1. Lu3ScCS3 (space group Amm2): r2SCAN theoretical density 7.783 g/cm³, mean NN distance 2.518 Å, unit-cell edge length a 3.667 Å, lattice constant b 10.48 Å, unit-cell parameter c 7.530 Å, average distance from Sc to its 6 nearest neighbors 2.614 Å